GLLB-SC gives ZrGe2N4 (R3m) a mean electron mass of 0.17 m_e. PBE gives a two-dimensional (2D) nanosheet of ordered WS₀.₅Se₁.₅ (ΔL/L_0 = +3% along the in-plane direction orthogonal to a shortest lattice vector, other dimensions clamped) a mean electron mass of 0.32 m_e. PBEsol gives ordered MgTe₀.₇₅S₀.₂₅ (Cm, No. 8) a mean electron mass of 0.24 m_e. PBE gives Sr₂ZrSnO₆ (P4/m, No. 83) ((001)-plane biaxial strain: -1%) a mean electron mass of 0.44 m_e. PBE+D3(BJ) gives Sc₂S₂Se (P-3m1, No. 164) (remark: doubtful) a mean electron mass of 1.31 m_e. PBEsol predicts that LiGaSSe (I2₁2₁2₁, No. 24) has a mean electron mass of 0.28 m_e. PBEsol predicts that InScZnO₄ (R3m, No. 160) (+2% uniaxial deformation along [11-20], cell otherwise fixed) has a mean electron mass of 0.25 m_e. BLYP predicts that GeSiN₂O (Cc, No. 9) (+2% uniaxial deformation along [010], cell otherwise fixed) has a mean electron mass of 0.49 m_e. PBEsol predicts that GaAl3As3Sb (Imm2) (remark: doubtful: the gap is so narrow that the bands may be inverted) has a mean electron mass of 0.09 m_e. LDA gives ordered Sn₀.₅Si₀.₅O₂ (C2, No. 5) ((010)-plane biaxial strain: +1%) a mean electron mass of 0.60 m_e. PBEsol predicts that Pb₂TiSnO₆ (P4/mmm, No. 123) (remark: doubtful) has a mean electron mass of 0.71 m_e. PBE gives HfZrO4 (Pc) (+1% biaxial strain in the (010) plane) a mean electron mass of 1.91 m_e. PBEsol predicts that scheelite-type LuVO4 (I41/a) has a mean electron mass of 2.07 m_e. PBE+D3(BJ) gives BiTaC2 (R3m) a mean electron mass of 0.55 m_e. vdW-DF2 predicts that Sc₃YAl₂N₆ (Pmm2, No. 25) (remark: doubtful) has a mean electron mass of 0.35 m_e. PBEsol predicts that ordered Mg₀.₂Zn₀.₈O (R-3m, No. 166) has a mean electron mass of 0.22 m_e. PBE predicts that Ga4P3As (Cm) (+3% uniaxial strain along [010]) has a mean electron mass of 0.08 m_e. PBE predicts that ScCuO₂ (P3m1, No. 156) has a mean electron mass of 0.48 m_e. WC gives MgZn₅Se₃Te₃ (P3m1, No. 156) a mean electron mass of 0.10 m_e. PBEsol predicts that GaAl5N6 (Pm) (remark: doubtful) has a mean electron mass of 0.37 m_e. r2SCAN gives Sn₃N₄ (P31c, No. 159) a mean electron mass of 0.12 m_e. r2SCAN predicts that MgSiAs₂O₈ (Amm2, No. 38) has a mean electron mass of 0.41 m_e. PBEsol+U gives LuZn₃PAs₂ (P-6m2, No. 187) (uniaxial strain ε = +0.5% along [0001]) a mean electron mass of 0.10 m_e. SCAN gives AlBP₂ (P3m1, No. 156) ((0001)-plane biaxial strain: +1%) a mean electron mass of 0.41 m_e.